Computed values

Formula	Space group	Case	Functional	Remark	E − E(P31c) [meV/atom]
β-Si3N4	-	starting from the P63 structure	r2SCAN meta-GGA	doubtful: it includes the strain energy of another functional's geometry	-3.07
Ge3N4	I-43d, no. 220	-	DFT (PBEsol)	-	50.87